Compound  Symmetry  System  Method  Remark  Result
ZnFe5O8  F-43m, No. 216  uniaxial strain ε = +1% along [111]  PBEsol  not the ground state  average DOS within approximately ±0.4 eV of the Fermi level 0.752 states/eV per atom; degree of spin polarisation around E_F -94.34 %; largest atomic spin magnetic moment 3.368 Bohr magnetons; E_strained − E_unstrained 0.237 meV atom⁻¹; longitudinal stress in uniaxial tension (+) or compression (−) 1.034 GPa
Pt10GaAlP2  Pmmm  +3% uniaxial strain along [100], other dimensions held  WC  -  average DOS within approximately ±0.4 eV of the Fermi level 0.212 states/eV per atom